Calculated properties

Calculations on an O atom (neighbours Zn at 1.91 Å (which has 3 O), Ga at 1.91 Å (3 O), Zn at 1.92 Å (4 O), Zn at 2.11 Å (4 O); 2.74 Å from the defect) at an O vacancy (charge 0; the missing O was bonded to 1 In, 1 Ga and 1 Zn; nearest metals In at 1.4 Å, Ga at 1.4 Å, Zn at 2.6 Å, Zn at 3.4 Å and Zn at 3.5 Å) in low-density amorphous InGaZnO4 (5.24 g/cm³) with r2SCAN ΔSCF (remark: not checked against measurements; a learned potential made the glass) yield an O 1s chemical shift in binding energy, referenced to the average of all O sites in the defect-free film of 0.39 eV.